{"formula": "gas-phase ligand exchange between SiHCl₃ and BBr₃ to form SiBrCl₃ and BHBr₂", "xc": "ωB97X-D3(BJ)", "d(Si–Br) of the new bond in the first product [angstrom]": 2.18, "Mayer bond order of the new Si-Br bond in the first product": 1.25, "q_Si (Hirshfeld, product 1) [e]": 0.32, "interatomic distance R(B-H) of the newly created bond in the second product [angstrom]": 1.19, "Mayer's bond order for the new boron-hydrogen bond in the second-listed product": 0.99, "Hirshfeld charge of the boron atom in the second product [e]": 0.12}
{"formula": "gas-phase ligand-exchange TS for SiBr₄ + SiH₂I₂ → SiBr₃I + SiH₂BrI", "case": "reaction path with 2S+1 = 1", "xc": "ωB97X-D3(BJ)", "length of the breaking Si–Br bond [angstrom]": 2.78, "bond order (Mayer) of the Si–Br bond undergoing cleavage": 0.43, "length of the breaking Si–I bond [angstrom]": 2.54, "bond order (Mayer) of the Si–I bond undergoing cleavage": 0.82, "d(Si–I) of the forming bond [angstrom]": 2.51, "Si–I Mayer bond order (forming bond)": 0.92}